With PET-OMAD-S (machine-learned potential), we obtain for a neutral La monovacancy in ordered LaRh2Ge1.5Si0.5 (space group P-4m2, #115) (30-atom cell, chemical potentials of the pure elements) a defect formation enthalpy ΔHf of 3.91 eV.